DFT results

BaSrS2 (space group P4/nmm), at 300 K by r2SCAN+rVV10 -> κ$_{lat}$ 5.3 W/mK, lattice contribution to thermal conductivity in the isotopically pure limit 5.4 W/mK, lattice thermal conductivity at a grain size of 100 nm 3.1 W/mK, lattice thermal diffusivity α$_{L}$ 4.0 mm²/s, volumetric heat capacity at constant volume 1.32 MJ/(m³ K), heat-capacity-weighted mean anharmonic linewidth relative to frequency (%) 1.9
NiMnO$_{2}$(OH) (space group Cmc2$_{1}$), 600 K by r2SCAN+U -> a-axis lattice thermal conductivity 16 W/mK, κ$_{L}$ along b 5.5 W/mK, LTC along the c-axis 6.1 W/mK
Pd$_{3}$P$_{2}$Se$_{6}$S$_{2}$ (space group P$\bar{3}$m1), 300 K by r2SCAN+rVV10 -> κ$_{lat}$ 1.7 W/mK, lattice contribution to thermal conductivity in the isotopically pure limit 1.7 W/mK, lattice thermal conductivity at a grain size of 100 nm 1.1 W/mK, lattice thermal diffusivity α$_{L}$ 1.1 mm²/s, volumetric heat capacity at constant volume 1.50 MJ/(m³ K), heat-capacity-weighted mean anharmonic linewidth relative to frequency (%) 1.0
Ca$_{2}$AlCrO$_{5}$ (space group Ima2), 300 K by r2SCAN+U -> a-axis lattice thermal conductivity 4.5 W/mK, κ$_{L}$ along b 5.2 W/mK, LTC along the c-axis 5.3 W/mK
CuMnHfS$_{4}$ (space group Imma), 300 K by r2SCAN meta-GGA -> a-axis lattice thermal conductivity 4.6 W/mK, κ$_{L}$ along b 3.9 W/mK, LTC along the c-axis 2.8 W/mK
Cr$_{4}$OF$_{11}$ (space group C2), 600 K by r2SCAN+U -> κ$_{lat}$ 6.5 W/mK, lattice contribution to thermal conductivity in the isotopically pure limit 6.5 W/mK, lattice thermal conductivity at a grain size of 100 nm 5.4 W/mK, lattice thermal diffusivity α$_{L}$ 1.9 mm²/s, volumetric heat capacity at constant volume 3.39 MJ/(m³ K), heat-capacity-weighted mean anharmonic linewidth relative to frequency (%) 3.4
Mg3MnS4 (space group P2/c), at 300 K by r2SCAN meta-GGA -> a-axis lattice thermal conductivity 5.5 W/mK, κ$_{L}$ along b 5.4 W/mK, LTC along the c-axis 5.6 W/mK
Cu$_{2}$Al$_{2}$Se$_{3}$S (space group C2), 300 K by r2SCAN meta-GGA -> a-axis lattice thermal conductivity 5.9 W/mK, κ$_{L}$ along b 5.5 W/mK, LTC along the c-axis 5.7 W/mK